orthorhombic palladium selenide (Pd₇Se₄) (P2₁2₁2, no. 18) by HSE06 hybrid DFT -> computed bandgap 0.00 eV
Li2CaHgAl6Si6O24 (P-3) by r2SCAN meta-GGA -> shear modulus 26 GPa, elastic modulus 71 GPa
CsVB2O6 (Cmc21) by r2SCAN meta-GGA -> calculated density 3.01 g/cm3, decomposition energy (negative if stable) 85 meV/atom, cohesive energy Ec 5.97 eV atom⁻¹
rhombohedral Ga15 N15 Si2 (R3m, no. 160) by HSE06 hybrid DFT -> computed band gap including spin-orbit coupling 1.56 eV
orthorhombic As2 Be1 Si1 (Pna2₁, no. 33), H in an interstitial position by the study of a defect (r²SCAN, against HSE06's band edges) -> ΔHf of the defect at EF = E_VBM + Eg/2 in its most favorable growth limit 1.86 eV
hexagonal thorium iron gallium hydride (ThFeGaH₂) (P6₃/mmc, no. 194) by r2SCAN meta-GGA -> formation energy -0.41 eV atom⁻¹
K2Sn3O7 (P-1) by r²SCAN+rVV10 -> shear modulus 28 GPa, elastic modulus 75 GPa
monoclinic yttrium scandium sulfide (Y₄Sc₃S₈) (C2/m, no. 12), He in an interstitial position by r2SCAN meta-GGA -> binding energy of a single interstitial He atom -0.31 eV, effective volume of one added helium atom 2.5 Å3, difference in total cell magnetic moment (with minus without one interstitial He atom) 0.00 μB
Ga2SiSe (I-42d), (110) surface by r2SCAN meta-GGA -> ionisation energy 5.22 eV
W2NiPt3 (Cm) by r2SCAN meta-GGA -> calculated density 19.31 g/cm3, decomposition energy (negative if stable) 3 meV/atom, cohesive energy Ec 6.55 eV atom⁻¹, total DOS at the Fermi energy 0.56 per eV per atom
orthorhombic indium aluminum nitride (InAl₃N₄) (Pmn2₁, no. 31) by HSE06 hybrid DFT -> computed minimum vertical gap between the valence and conduction bands 3.93 eV, computed band gap including spin-orbit coupling 3.93 eV
tetragonal Cr1 Gd2 O8 Si1 (I4̄m2, no. 119), Cu in an interstitial position by r2SCAN meta-GGA -> binding energy of a single interstitial Cu atom -0.57 eV, effective volume of one added copper atom 8.1 Å3, difference in total cell magnetic moment (with minus without one interstitial Cu atom) 0.99 μB